| formula | space group | theory | remark | energy of formation [eV/atom] | experimental value |
|---|---|---|---|---|---|
| åkermanite (Ca₂MgSi₂O₇) | - | PBE0 | - | -3.09 | formation enthalpy -3877.2 kJ/mol (akermanite, 298 K) |
| Fe2GeO4 | Fd-3m | PBE+D3 | D3 may have made this false | -1.27 | - |
| Dy₂S₃ | Pnma | LAK | - | -2.33 | - |
| K₂Si₄O₉ | P6₃/m | r2SCAN | - | -2.86 | K2Si4O9 (triclinic, P-1): formation enthalpy -4315.8 kJ/mol (298 K) |
| lacunar spinel GaV₄Se₈ | F-43m | r²SCAN+D4 | - | -0.93 | - |
| orthorhombic LuFeO3 | Pnma | r²SCANh | - | -2.87 | - |
| β-Ag2Te | P21/c | HSE06+D3 | - | -0.13 | formation enthalpy -36 kJ/mol, or -0.124 eV/atom (monoclinic, 298 K) |
| Cs₂CO₃ | P2₁/c | PBE+D3 | - | -1.81 | formation enthalpy -1119 kJ/mol (298 K) |